Computed values

compound & symmetry & system & method & remark & result \\
\hline
chalcostibite copper antimony disulphide & - & neutral S vacancy, site 4c at 0.38 0.25 0.6, S-rich & r2SCAN+rVV10 & - & formation energy 2.07 eV \\
HfO2 & Pca21 & Sr on Hf's site next to Y on Hf's site & HSE06 & the host may rearrange around Sr_Hf–Y_Hf(+2); the host may rearrange around Sr_Hf–Y_Hf(+1) & transition level above valence band (+2/+1) 0.41 eV; transition level below conduction band (+2/+1) 5.68 eV \\